Computed values

Within r²SCAN+rVV10, the reaction O-H* + MoO2Cl2 → O-MoO2Cl* + HCl on amorphous TiO2 with 4.1 OH/nm² (1.46 nm² supercell) (remark: not checked against measurements; one patch of a glass that a learned potential made) is found to have a ΔE_rxn (separated reactants → adsorbed products) of -1.07 eV, a reaction energy from the separated reactants to the separated products of -0.60 eV and an energy required to desorb the gaseous product of 0.47 eV. Within LAK on r²SCAN geometries, an O atom (bonded to 2 In and 1 Ga; 3.11 Å from the defect) at an O vacancy holding one H (charge -1; as H on metal; the missing O was bonded to 4 In; nearest metals Ga at 1.6 Å, In at 2.2 Å, In at 2.3 Å, In at 2.6 Å and In at 3.7 Å) in a-InGaO (In:Ga = 3:1) (remark: such values missed their lab check; a learned potential made the glass; it may ionize in a larger cell; metals trap two of the electrons, and in HSE06 such forms are almost never as stable as charge +1) is found to have a ¹⁷O QCC (C_Q) of 4.82 MHz. the reaction SiI3N(C(CH3)(NCH3))(CH3)* → Me-amd* + SiI3* on Ni/Si-terminated NiSi(111) (Me-amd: N,N'-dimethylacetamidinate) was studied in r²SCAN+rVV10//rev-vdW-DF2 (remark: not checked against measurements; a lower, chelated state may have been missed), where its ΔEr (each adsorbed species calculated separately) equals -2.08 eV. The Mg-C pair (Mg on Cu's site and interstitial C) in Cu (Fm-3m) (108-site supercell, 2.12 Å apart, sharing 4 host neighbours, C beside 5 Cu) was studied in PBEsol on rescaled r²SCAN geometries (remark: not checked against measurements; may not be converged with the k-mesh), where its binding energy Eb (positive values indicate an attractive interaction) equals -0.086 eV.